Calculated properties

Calculations on interstitial hydrogen in amorphous indium tungsten zinc oxide (In:W:Zn = 3:1:2) (155-atom cell, configuration 2) with HISS + transition-state theory with r2SCAN prefactors (remark: a learned potential made the glass; the activation energy is too high, to judge by measurements on In-Ga-Zn oxides) yield a log D (base 10, D in cm²/s) for the +1 charge state at 100 °C of -16.5, a log D (base 10, D in cm²/s) for the +1 charge state at 200 °C of -13.2, a log D (base 10, D in cm²/s) for the +1 charge state at 300 °C of -11.2 and a log D (base 10, D in cm²/s) for the +1 charge state at 400 °C of -9.8.